Hg$_2$Sr$_3$ in P4/mbm | anisotropic Eliashberg theory in r²SCAN | superconducting temperature by anisotropic Eliashberg theory in r2SCAN: 0.2 K
HfPd2 in I4/mmm | anisotropic Eliashberg theory in r²SCAN | superconducting temperature by anisotropic Eliashberg theory in r2SCAN: 0.0 K
Rh$_4$SrNaB$_4$ in F222 | anisotropic Eliashberg theory in r²SCAN | superconducting temperature by anisotropic Eliashberg theory in r2SCAN: 0.0 K
IrTiSi in Pnma | anisotropic Eliashberg theory in r²SCAN | superconducting temperature by anisotropic Eliashberg theory in r2SCAN: 9.1 K
Y2ON in R-3m | anisotropic Eliashberg theory in r²SCAN | superconducting temperature by anisotropic Eliashberg theory in r2SCAN: 1.1 K
AuRhTh$_2$ in P2$_1$/m | anisotropic Eliashberg theory in r²SCAN | superconducting temperature by anisotropic Eliashberg theory in r2SCAN: 0.8 K
TaHfC$_2$ in R-3m | anisotropic Eliashberg theory in r²SCAN | superconducting temperature by anisotropic Eliashberg theory in r2SCAN: 3.8 K
Ca3InN in Pm-3m | anisotropic Eliashberg theory in r²SCAN | superconducting temperature by anisotropic Eliashberg theory in r2SCAN: 0.0 K